Simulation summary

CH₃CH₂OH on acac-precovered Ir(111) (3.1 acac/nm²) (1.61 nm² cell, acac: acetylacetonate) was studied in rev-vdW-DF2 (remark: the layer has a lower arrangement that the search missed; the search may have missed a lower arrangement of the layer), where its d(O_ads–Ir_surf), shortest equals 2.25 Å, its maximum C–H bond distance in the adsorbate equals 1.11 Å, its internal C-C bond length of the adsorbate equals 1.51 Å, its d_C–O of the adsorbed species equals 1.45 Å and its d_O–H of the adsorbed species equals 1.00 Å.